DFT results

amorphous aluminum hafnium strontium oxide (Al0.55Hf0.4Sr0.05O1.675)
functional: r²SCAN+rVV10
remark: a learned potential made the glass
density: 6.17 g/cm³

Mo-W-Ni-Co glass (25 at.% W, 14 at.% Ni and 9 at.% Co, balance Mo)
functional: r2SCAN
remark: a learned potential made the glass; some cells are partly ordered
density: 12.2 g/cm³

amorphous Si85Ba15 oxynitride with 52% N
functional: r²SCAN+rVV10
remark: a learned potential made the glass
density: 3.18 g/cm³

amorphous tin zinc gallium oxide (Sn0.38Zn0.34Ga0.28O1.52)
functional: r²SCAN+rVV10
remark: a learned potential made the glass
density: 6.05 g/cm³

amorphous Si26.7Ca9.8Al4.5O37.2N21.8
functional: r²SCAN+rVV10
remark: a learned potential made the glass
density: 2.87 g/cm³

amorphous tantalum hafnium aluminum zirconium oxide (Ta0.56Hf0.17Al0.15Zr0.12O2.205)
functional: r²SCAN+rVV10
remark: a learned potential made the glass
density: 7.237 g/cm³
Young's modulus: 111.867 GPa
mean coordination of the cations: 5.726
mean bond length: 1.995 Å
formation energy: -3.228 eV/atom

amorphous tantalum titanium tellurium oxide (Ta0.59Ti0.23Te0.18O2.295)
functional: r²SCAN+rVV10
remark: a learned potential made the glass
density: 6.470 g/cm³
Young's modulus: 84.101 GPa
mean coordination of the cations: 5.317
mean bond length: 1.949 Å
formation energy: -2.766 eV/atom

amorphous Si55La36Mg9 oxide
functional: r²SCAN+rVV10
remark: a learned potential made the glass
density: 4.13 g/cm³